Calculated properties

When AlMnSn (Pnma) (+1.6% (001) biaxial strain) is calculated with GGA-PBEsol (remark: without LO-TO splitting), the top optical phonon is 378 cm⁻¹.
We ran DD-PBE0 on HfN$_2$OZr (I4mm) and found that its calculated smallest direct gap is 3.334 eV.
We ran rigid-ion Morse (force field) on BaCa$_2$O$_6$Sr$_3$ (C2/m) and found that its bulk modulus is 80 GPa.
When Sc$_6$SiSn$_2$Te$_3$ (C2/m) (1 GPa) is calculated with GGA-PBEsol (remark: without LO-TO splitting), the top optical phonon is 311 cm⁻¹.
We ran rVV10 on S$_5$SeTi$_2$Zr (Cm) (same cell size and shape as ZrSn$_2$S$_5$Se) (remark: without LO-TO splitting) and found that its top optical phonon is 321 cm⁻¹.
When La3LuN2Se2F2 (Cm) is calculated with PET-MAD-S 1.6 (machine-learned potential), the shear modulus (Hill average) is 32.74 GPa, the Young's modulus (Hill average) is 84.43 GPa, the highest zone-centre vibration of the computed cell is 524.3 cm⁻¹, the energy of mixing from La2NSeF and Lu2NSeF in the C2/m structure is 54.38 meV/atom, the Poisson's ratio (Hill average) is 0.289 and the longitudinal speed of sound in a polycrystal is 4.168 km/s.
We ran rVV10 on CaI$_6$K$_2$Mg (Pm) (same cell size and shape as CaMgTl$_2$I$_6$) and found that its lowest optical phonon at the zone centre (negative if imaginary) is 11.81 cm⁻¹.
We ran HSE06+D3(BJ) on Sb$_2$Se$_2$Te (R$\bar{3}$m) (3 GPa) and found that its calculated smallest direct gap is 0.464 eV.
When Cd4Zn3S6Se (R3m) is calculated with Stillinger-Weber (force field), the lowest optical phonon at the zone centre (negative if imaginary) is 35.14 cm⁻¹.
We ran MACE-MPA-0 (machine-learned potential) on In$_2$MgO$_6$Si (R$\bar{3}$) and found that its energy of formation is -2.21 eV per atom.
When Al$_2$Ga$_2$O$_8$Ti (C2/m) is calculated with LDA (remark: doubtful: it includes the strain energy of another functional's geometry), the energy of formation is -2.89 eV per atom.
We ran r²SCAN on BaCa2Br6 (P-31m) and found that its energy of formation is -2.49 eV per atom.
When Cl$_3$CoTl (P6$_3$/mmc) (-2.4% (10$\bar{1}$0) biaxial strain) is calculated with r²SCAN (remark: doubtful: the cells may be in different spin or electronic states, so their differences needn't come from the stated change), the energy relative to the unstrained cell is 2.796 meV/atom and the mean in-plane stress, positive in tension is -1.045 GPa.
When Be$_2$CdO$_4$Zn (P3m1) is calculated with r²SCAN+D3(BJ)-ATM, the energy of formation is -1.95 eV per atom.
When C$_3$SiTiV (P3m1) (6 GPa) is calculated with HISS, the density of states within about 0.2 eV of the Fermi level is 0.226 states/eV per atom.
We ran GGA-PBEsol on C$_4$Hf$_3$Ta (Pmmm) and found that its bulk modulus is 273 GPa.